Simulation summary

When a Ga atom (with a share of the trapped electrons; neighbours O at 1.89, 1.91 and 1.91 Å; nearest metal In at 2.68 Å; 1.81 Å from the defect) at an O vacancy holding one H (charge -1; as H on metal; the missing O was bonded to 1 In, 2 Ga and 1 Zn; nearest metals Ga at 1.8 Å, In at 1.9 Å, Ga at 2.3 Å, Zn at 2.3 Å and Ga at 3.5 Å) in amorphous multicomponent oxide with In, Ga and Zn cations in a mole ratio of 3:2:1 is calculated with r2SCAN (remark: not checked against measurements; a learned potential made the glass; metals trap two of the electrons, and in HSE06 such forms are almost never as stable as charge +1; without the cell's charged background, about 0.2 eV higher per unit of positive charge; with the core hole its sign may differ), the initial-state Ga 1s core-level binding energy shift relative to the Ga average in the defect-free film is 0.22 eV and the ΔE_B(Ga 1s, initial state) with respect to the same site in the defect-free cell is 0.06 eV. When a Ga atom (neighbours O at 1.78, 1.84, 1.88 and 1.95 Å; nearest metal Ga at 2.76 Å; 2.45 Å from the defect) at an O vacancy (charge +2; the missing O was bonded to 1 In and 2 Ga; nearest metals Ga at 2.1 Å, Ga at 2.4 Å, In at 2.5 Å, Ga at 3.6 Å and Ga at 3.6 Å) in amorphous In-Ga mixed oxide with a molar In-to-Ga ratio of 1:5 is calculated with r2SCAN (remark: not checked against measurements; a learned potential made the glass; includes a lasting rearrangement of the glass; without the cell's charged background, about 0.2 eV higher per unit of positive charge; with the core hole its sign may differ), the initial-state Ga 1s core-level binding energy shift relative to the Ga average in the defect-free film is 0.60 eV and the ΔE_B(Ga 1s, initial state) with respect to the same site in the defect-free cell is 0.94 eV. When a Ga atom (bonded to 4 O; 2.91 Å from the defect) at an O vacancy (charge +2; the missing O was bonded to 3 Ga; nearest metals Ga at 1.8 Å, Ga at 2.4 Å, Ga at 2.6 Å, Ga at 2.9 Å and Ga at 3.3 Å) in amorphous Ga-Zn mixed oxide with a molar Ga-to-Zn ratio of 5:1 is calculated with r2SCAN (remark: not checked against measurements; a learned potential made the glass; includes a lasting rearrangement of the glass; without the cell's charged background, about 0.2 eV higher per unit of positive charge; with the core hole its sign may differ), the initial-state Ga 1s core-level binding energy shift relative to the Ga average in the defect-free film is 0.26 eV and the ΔE_B(Ga 1s, initial state) with respect to the same site in the defect-free cell is 0.22 eV. We ran r2SCAN on a Ga atom (bonded to 4 O; 3.67 Å from the defect) at an O vacancy holding two H (charge +2; as one H on metal and a hydroxyl; the missing O was bonded to 2 Ga and 1 Zn; nearest metals Zn at 1.7 Å, Ga at 1.8 Å, Ga at 3.1 Å, Ga at 3.3 Å and Ga at 3.3 Å) in amorphous Ga-Zn mixed oxide with a molar Ga-to-Zn ratio of 2:1 (remark: not checked against measurements; a learned potential made the glass; includes a lasting rearrangement of the glass; without the cell's charged background, about 0.2 eV higher per unit of positive charge; with the core hole its sign may differ) and found that its initial-state Ga 1s core-level binding energy shift relative to the Ga average in the defect-free film is 0.12 eV and its ΔE_B(Ga 1s, initial state) with respect to the same site in the defect-free cell is 0.23 eV. We ran r2SCAN on a Ga atom (with a share of the trapped electrons; neighbours O at 1.87, 1.89 and 1.90 Å; nearest metal Ga at 2.59 Å; 1.54 Å from the defect) at an O vacancy (charge 0; the missing O was bonded to 2 Ga and 1 Zn; nearest metals Ga at 1.5 Å, Ga at 1.6 Å, Zn at 2.2 Å, Zn at 3.6 Å and Zn at 3.6 Å) in amorphous In-Ga-Zn oxide (In:Ga:Zn = 1:4:1) (remark: not checked against measurements; a learned potential made the glass; with the core hole its sign may differ) and found that its initial-state Ga 1s core-level binding energy shift relative to the Ga average in the defect-free film is 0.14 eV and its ΔE_B(Ga 1s, initial state) with respect to the same site in the defect-free cell is 0.34 eV. When a Ga atom (with a share of the trapped electrons; neighbours O at 1.90, 1.90 and 1.91 Å; nearest metal In at 2.76 Å; 1.7 Å from the defect) at an O vacancy holding one H (charge -1; as H on metal; the missing O was bonded to 1 In and 2 Ga; nearest metals Ga at 1.7 Å, Ga at 1.9 Å, In at 1.9 Å, In at 3.2 Å and In at 3.3 Å) in amorphous In-Ga mixed oxide with a molar In-to-Ga ratio of 2:1 is calculated with r2SCAN (remark: not checked against measurements; a learned potential made the glass; it may ionize in a larger cell; metals trap two of the electrons, and in HSE06 such forms are almost never as stable as charge +1; without the cell's charged background, about 0.2 eV higher per unit of positive charge; with the core hole its sign may differ), the initial-state Ga 1s core-level binding energy shift relative to the Ga average in the defect-free film is 0.04 eV and the ΔE_B(Ga 1s, initial state) with respect to the same site in the defect-free cell is 0.37 eV. When a Ga atom (bonded to 4 O; 3.19 Å from the defect) at interstitial H (charge -1; as H on metal; nearest metals Zn at 1.6 Å, Ga at 1.7 Å, Ga at 3.2 Å, Ga at 3.5 Å and Zn at 3.6 Å) in amorphous In-Ga-Zn oxide (In:Ga:Zn = 2:3:1) is calculated with r2SCAN (remark: not checked against measurements; a learned potential made the glass; usually not the lowest form at this charge; without the cell's charged background, about 0.2 eV higher per unit of positive charge; with the core hole its sign may differ), the initial-state Ga 1s core-level binding energy shift relative to the Ga average in the defect-free film is -0.38 eV and the ΔE_B(Ga 1s, initial state) with respect to the same site in the defect-free cell is -0.38 eV. We ran r2SCAN on a Ga atom (bonded to 4 O; to 5 O without the defect; 1.97 Å from the defect) at an O vacancy (charge +2; the missing O was bonded to 2 Ga and 1 Zn; nearest metals Ga at 1.6 Å, Ga at 2.0 Å, Zn at 2.0 Å, Zn at 3.0 Å and Zn at 3.4 Å) in amorphous Ga-Zn mixed oxide with a molar Ga-to-Zn ratio of 1:1 (remark: not checked against measurements; a learned potential made the glass; includes a lasting rearrangement of the glass; without the cell's charged background, about 0.2 eV higher per unit of positive charge; with the core hole its sign may differ) and found that its initial-state Ga 1s core-level binding energy shift relative to the Ga average in the defect-free film is -0.48 eV and its ΔE_B(Ga 1s, initial state) with respect to the same site in the defect-free cell is -0.02 eV.